DFT results

At the r²SCAN level, indium(II) sulfide (No. 10) shows a net moment of 0.00 μB per atom. At the r2SCANh level, Zn$_4$HgSi$_5$As$_{10}$ (No. 1) shows a net moment of 0.00 μB per atom. At the r2SCAN+rVV10 level, the calcium tin iodide Ca$_3$SnI$_2$ (No. 164) shows a net moment of 0.00 μB per atom. According to r²SCAN, the zinc manganese nitride ZnMn$_4$N$_5$ (No. 87) has a net moment of 0.00 μB per atom. According to HSE06, Ti$_2$ZnLa$_2$CaO$_9$ (No. 14) has a net moment of 0.00 μB per atom. At the r²SCAN level, rocksalt vanadium monohydride shows a net moment of 0.00 μB per atom. According to r2SCAN+U+rVV10, hafnium vanadate (No. 205) has a net moment of 0.00 μB per atom. At the HSE06+D3 level, ordered PtSe$_{1.5}$S$_{0.5}$ (No. 164) shows a net moment of 0.00 μB per atom.